Simulation summary

We ran MACE-MPA-0+D3(BJ) (machine-learned potential) on HfZrTi<sub>2</sub>O<sub>8</sub> [Cm] and found that its energy of mixing from ZrTiO4 and HfTiO4 in the C2/m structure is 0.481 meV/atom.